Simulation summary

| Formula | Case | Functional | ρλ at constant λ [×10⁻¹⁶ Ω m²] |
|---|---|---|---|
| vasilite (Pd16S7) | r2SCAN-relaxed structure | LAK | 27.7 |